DFT results

[DFT-PBEsol] Cd2Hg4STe5 (P3m1), +0.5% [1-100] uniaxial strain: softest optical mode frequency at q = 0 (negative if unstable) = 14.87 cm-1
[ωB97X] cesium magnesium iodide Cs2MgI4 (I4/mmm): computed minimum direct band gap = 8.275 eV